First-principles data

[r2SCAN] Co3Ni3Te8 (space group R-3m): Re(ε) at 633 nm = 0.59, imaginary dielectric function ε_2(633 nm) = 19
[r2SCAN] Rh3Ti5 (space group Im-3m): Re(ε) at 633 nm = -14, imaginary dielectric function ε_2(633 nm) = 24
[r2SCAN] MgZn3Zr2 (space group P4/mmm): Re(ε) at 633 nm = 1.0, imaginary dielectric function ε_2(633 nm) = 18
[r2SCAN] NbSnV (space group I4mm): Re(ε) at 633 nm = 7.7, imaginary dielectric function ε_2(633 nm) = 27
[r2SCAN] CaLaPt2Zn4 (space group Amm2): Re(ε) at 633 nm = -4.9, imaginary dielectric function ε_2(633 nm) = 18
[r2SCAN] Mg2RhZn3 (space group R-3m): Re(ε) at 633 nm = -3.8, imaginary dielectric function ε_2(633 nm) = 18
[r2SCAN] FeMn2V (space group F-43m): Re(ε) at 633 nm = 5.6, imaginary dielectric function ε_2(633 nm) = 20
[r2SCAN] MgPdIr2O6 (space group Cmmm): Re(ε) at 633 nm = 5.7, imaginary dielectric function ε_2(633 nm) = 3.0
[r2SCAN] IrMo3 (space group Pm-3n): Re(ε) at 633 nm = -13, imaginary dielectric function ε_2(633 nm) = 38
[r2SCAN] LiMg4PdAu2 (space group R-3m): Re(ε) at 633 nm = -13, imaginary dielectric function ε_2(633 nm) = 7.0
[r2SCAN] BaMgZn3 (space group P42/mmc): Re(ε) at 633 nm = -6.8, imaginary dielectric function ε_2(633 nm) = 19
[r2SCAN] γ-Nb5Si3: Re(ε) at 633 nm = 4.5, imaginary dielectric function ε_2(633 nm) = 28
[r2SCAN] GeNi12Si3 (space group P4/mmm): Re(ε) at 633 nm = -14, imaginary dielectric function ε_2(633 nm) = 31
[r2SCAN] CrPd4PtP (space group P4/mmm): Re(ε) at 633 nm = -0.69, imaginary dielectric function ε_2(633 nm) = 29
[r2SCAN] CuNiS2 (space group I-42d): Re(ε) at 633 nm = -7.8, imaginary dielectric function ε_2(633 nm) = 4.7
[r2SCAN] Ga2Zn3 (space group R-3m): Re(ε) at 633 nm = -55, imaginary dielectric function ε_2(633 nm) = 24
[r2SCAN] Ag3Al2Ga2 (space group C2/m): Re(ε) at 633 nm = -6.4, imaginary dielectric function ε_2(633 nm) = 29
[r2SCAN] CaGeZn (space group Pnma): Re(ε) at 633 nm = 14, imaginary dielectric function ε_2(633 nm) = 21
[r2SCAN] CuGaTiSe3 (space group Cmcm): Re(ε) at 633 nm = 7.0, imaginary dielectric function ε_2(633 nm) = 14
[r2SCAN] B2Be3Mo2 (space group C2/m): Re(ε) at 633 nm = 3.7, imaginary dielectric function ε_2(633 nm) = 21
[r2SCAN] Ca2Ni4AsP3 (space group P-4m2): Re(ε) at 633 nm = -5.1, imaginary dielectric function ε_2(633 nm) = 10
[r2SCAN] B4Ta3W (space group Pm): Re(ε) at 633 nm = 1.3, imaginary dielectric function ε_2(633 nm) = 20
[r2SCAN] Cu4La3Zn4 (space group Immm): Re(ε) at 633 nm = -10, imaginary dielectric function ε_2(633 nm) = 15
[r2SCAN] GePtY (space group Pnma): Re(ε) at 633 nm = 3.1, imaginary dielectric function ε_2(633 nm) = 14